Calculated properties

- bare monoclinic HfO2(-111), etch step *HfCl + HCl(g) → *HfCl-Cl + H (on 1 O) (HCl splitting its H-Cl bond; once the site has reacted with 1 HCl), 1.31 nm² cell: r²SCAN+rVV10 zero-point correction to the adsorption energy before reaction 0.03 eV
- hcp ruthenium, diffusion of Ru-site Ti via Ru vacancies, path: the lowest for long-range travel: DFT-PBEsol (remark: a rival form or path lies close; this method missed its lab check) migration barrier at a hydrostatic volume change of -1.5% 2.389 eV, migration barrier at a hydrostatic volume change of +1.5% 2.274 eV, migration barrier at -2% biaxial strain in the (001) plane 2.456 eV, migration barrier at +2% biaxial strain in the (001) plane 2.154 eV, migration barrier at -1% strain under uniaxial stress along [100] in the most favourable orientation 2.302 eV, migration barrier at +1% strain under uniaxial stress along [100] in the most favourable orientation 2.262 eV
- Al(C2H5)3 adsorbed on Al-terminated θ-CuAl2(001) precovered with 2.2 dmap per nm², 1.83 nm² cell, dmap: 1-dimethylamino-2-propoxide: rev-vdW-DF2 (remark: this method missed its lab check on clean surfaces; the surface itself rearranges; it may split as it lands; the clean surface's cell may differ in width; it binds differently on the clean surface) change in adsorption energy from the clean surface (positive if weaker) 0.17 eV
- substitutional N on the O site in amorphous Ga-Zn-O (Ga:Zn = 1:1), at an O site originally bonded to Ga at 1.88 Å, Ga at 1.88 Å, Ga at 1.97 Å, Fermi level at the conduction band minimum, against ½N2 and ½O2: hybrid DFT (HSE06) (remark: a learned potential made the glass; not checked against measurements, and a related check on crystals missed; one site in one model) formation energy (charge +1) 6.12 eV, formation energy (charge -1) 2.99 eV
- FE HfO₂(111) (Pca2_1) between N-terminated VN(111) plates with no voltage across them, 6 cation planes thick, rock-salt VN strained to fit the film, abrupt single-domain model, polarization counted from cubic fluorite: r²SCAN+rVV10 (remark: not checked against measurements; the electrode is strained by up to 7.3%; an electrode reconstructed) out-of-plane polarization in the film's middle as a share of the bulk's 107 %
- diamond cubic silicon, N–Au defect pair (NSi–AuSi), charge -1, spin 1/2, about Cs symmetry, nucleus: Si with 3 Si at 2.31 to 2.35 Å and 1 Au at 2.38 Å, 2.38 Å from the atom with the most spin, mean of 2 alike: r²SCAN on HSE06 geometries (remark: the isotropic part lacks core polarization) isotropic ²⁹Si hyperfine coupling a -111 MHz, axial ²⁹Si hyperfine coupling b (A∥ = a + 2b) -20.8 MHz
- wurtzite aluminum nitride, vacancy on the Al sublattice (VAl), charge -2, spin 1/2, about Cs symmetry, nucleus: N with 3 Al at 1.79 to 1.80 Å, 3.48 Å from the atom with the most spin, mean of 2 alike: DD-PBE0 on HSE06 geometries isotropic ¹⁴N hyperfine coupling a 2.22 MHz, axial ¹⁴N hyperfine coupling b (A∥ = a + 2b) 1.68 MHz, quadrupole coupling eQVzz/h of ¹⁴N -0.52 MHz, net spin on the atom (in its Voronoi cell) 0.031 electrons
- hydroxylated m-ZrO₂(1̄11) slab with 4.5 bridge-bonded OH per nm² of surface, surface Zr atom (bonded to 6 O, and to N of the adsorbate; 1.5 Å below the adsorbate-free surface's top heavy atom) beside intact adsorbed SiMe3(NMe2), coverage 0.75 per nm²: r²SCAN ΔSCF on r²SCAN+rVV10 geometries (remark: its lab check passed, but had no case like this; a bond of the surface opens; less sure for a transition metal in a compound) core-level Zr 3d5/2 binding-energy shift (relative to the substrate's own line) -0.09 eV, initial-state part of the Zr 3d5/2 shift (relative to the substrate's own line) -0.12 eV, final-state (screening) part of the Zr 3d5/2 shift (relative to the substrate's own line) 0.03 eV
- adsorbed SiH₂Cl₂ on amorphous InGaZnO₄ at an OH coverage of 6.9 groups per nm², coverage 0.86 per nm², intact: r²SCAN+rVV10 (remark: one small patch, and a learned potential made the glass; the surface is metastable, as it has a lower form; at best metastable, as a reacted form is lower in r2SCAN+rVV10) net Bader charge on the adsorbate 0.03 e, vacuum level shift on adsorption 0.33 eV
- 4H-silicon carbide (space group P6₃mc, hexagonal), Pt at the Si position (PtSi), 4H polytype, hexagonal (h) Si site, charge -1, 3 unpaired electrons, no free-carrier scattering, 1e20 defects/cm³: HSE06 (partly with r²SCAN force constants) + T-matrix and Boltzmann transport (remark: the same calculation in r2SCAN missed its lab check on dopants that give free carriers; leaves out scattering by the defect's spin or reorientation; from a small supercell, whose images affect the defect strongly) mean phonon-defect scattering rate from the mass change alone (2 THz) 4.2 ns⁻¹, mean phonon-defect scattering rate from the mass change alone (3 THz) 54 ns⁻¹, mean phonon-defect scattering rate from the mass change alone (4 THz) 750 ns⁻¹, mean phonon-defect scattering rate from the mass change alone (6 THz) 140 ns⁻¹, mean phonon-defect scattering rate from the mass change alone (8 THz) 63 ns⁻¹, mean phonon-defect scattering rate from the mass change alone (12 THz) 69 ns⁻¹
- a-Al₂O₃ slab with 7.2 surface OH per nm², HfCl4 adsorbed on a full inhibitor layer of acetylacetone (enol) (bound by Hacac + OH* → C5H7O2* + H2O; 3.6 per nm²), 1.11 nm² cell: transition-state theory on optB88-vdW//r²SCAN+rVV10 (remark: not checked against measurements; one patch of a glass that a learned potential made; the slab has a lower form; with estimated vibrations) Arrhenius activation energy of molecular desorption (250 °C) 1.61 eV, log10 of the rate constant of molecular desorption in s⁻¹ (150 °C) -2.2, log10 of the rate constant of molecular desorption in s⁻¹ (250 °C) 1.5, log10 of the rate constant of molecular desorption in s⁻¹ (350 °C) 4.0
- gas-phase reaction AlH2F → AlHF + H: a collision-limit estimate on PBE0-D3(BJ) with Lindemann falloff (remark: not checked against measurements) log10 of an upper bound on the rate constant in s⁻¹ (300 °C, in 100 Pa of N2) -18.2
- I loss from SiI₄* to give SiI₃* and I* on the Si-terminated (210) facet of TiSi (axis convention b < c < a): RPBE//rev-vdW-DF2 (remark: an adsorbate has partly split; it probably has a faster way to split) activation barrier from the adsorbed reactant 0.07 eV
- ZnF₂(110) surface, ligand transfer F* + BCl3 → Cl* + BFCl2, which hands Cl to a top Zn atom (originally bonded to 5 F), 1.65 nm² cell: ωB97M-V//r²SCAN+rVV10 (remark: not checked against measurements) adsorption energy before reaction (negative if bound) -1.29 eV, reaction energy (from the separated reactants to the separated products) -0.91 eV
- interstitial H in amorphous In-Ga-Zn oxide (In:Ga:Zn = 1:1:4), Fermi level at the conduction band minimum, against ½H2: HISS (remark: a learned potential made the glass; not checked against measurements; some of its traps are shallow in r2SCAN, and may ionise in a larger cell) standard deviation over sites of the formation energy (charge -1) 0.49 eV
- reaction Mo((CH3)3CN)2(N(CH3)2)2* → Mo((CH3)3CN)(N(CH3)2)2* + (CH3)3CN* on Mo(110) precovered with 9.1 O per nm², 1.75 nm² cell: rev-vdW-DF2 Mo-N distance in the transition state (breaking bond) 3.44 Å, magnitude of the transition state's imaginary frequency (rigid slab) 42 cm-1, net Bader charge on the adsorbate in the transition state -0.95 e, zero-point correction to the forward barrier -0.01 eV
- a-SiO₂ slab with 4.1 surface OH per nm², reaction O-H* + Ru(EtCp)2 → O-Ru(EtCp)* + EtCpH (Ru(EtCp)2 = bis(ethylcyclopentadienyl)ruthenium) at a full inhibitor layer of bis(dimethylamino)dimethylsilane (bound by SiMe2(NMe2)2 + H* → SiC4H12N* + C2H7N; 2.1 per nm²), less one molecule per cell,, 1.45 nm² cell: r²SCAN+rVV10 (remark: one patch of a glass that a learned potential made; the reference layer relaxed to a lower form; the slab has a lower form) reacting H-C distance at the transition state 1.15 Å, reacting Ru-O distance at the transition state 2.79 Å, reacting O-H distance at the transition state 1.75 Å, reacting Ru-C distance at the transition state (shortest of 5) 2.17 Å, reacting Ru-C distance at the transition state (longest of 5) 2.40 Å
- elementary step Ru(C₂H₅)F₄* + * → RuF₄* + C₂H₅* on Al-terminated RuAl(100): optB88-vdW//rev-vdW-DF2 (remark: this method puts whole depositions too far uphill) reaction energy (each species adsorbed separately) -0.25 eV
- cubic rhodium aluminide (space group Pm3̄m, cubic), freestanding nanowire (growth direction [110], diameter 1.2 nm), 36 atoms per repeat, as Al18Rh18, 300 K, current along the wire, by projection on atomic spheres: DFT (r2SCAN) (remark: a slightly lower magnetic state may exist) share of the ballistic conductance (on the undercoordinated atoms) 79.0 %
- reaction SiFCl⁺(g) → SiF(g) + Cl⁺(g): ωB97M-V//ωB97X-D3(BJ) (remark: not checked against measurements) dissociation energy at 0 K 7.60 eV
- cubic titanium nitride (space group Fm3̄m, cubic), decohesion between adjacent (110) planes: DFT (r2SCAN) (remark: this method missed its lab check; r2SCAN probably overstates the clean faces' magnetism; leaves out plastic flow and lattice trapping) Griffith mode-I fracture toughness (lowest over the crack front's directions) 1.52 MPa m^0.5, Griffith mode-I fracture toughness (highest over the crack front's directions) 1.57 MPa m^0.5
- Si₀.₅Ge₀.₅(100)-(2×1) with one Cl per dimer atom, after F substitution of 4.9 Cl per nm², reaction Cl(surface) + 1/2 F2(g) → F(surface) + 1/2 Cl2(g), 1.23 nm² cell: r²SCAN+rVV10 (remark: this method missed its lab check on metals; a rebuilt layer, which a real surface needn't reach; one random arrangement of the alloy) mean reaction energy (from zero up to this coverage) -1.94 eV
- Cu2O(100) with 5.6 bridging OH per nm² (a model of copper's native oxide), reaction C6H11* + H2 → C6H12 + H* at a full inhibitor layer of 3-hexyne (bound by hexyne + H* → C6H11*; 2.8 per nm²), 1.43 nm² cell: optB88-vdW//r²SCAN+rVV10 (remark: r2SCAN+rVV10 missed its lab check on layers' densities and losses; a spin crossing wasn't calculated) activation barrier (from the adsorbed state) 2.00 eV, transition-state energy (relative to the separated reactants) 1.93 eV
- dissociative attachment of a free electron to WHF₄ (gas phase, products WHF₃⁻ and F): r²SCAN-D4//ωB97X-D3(BJ) (remark: not checked against measurements; a ground state's spin is unsure) thermochemical threshold energy at 0 K 3.84 eV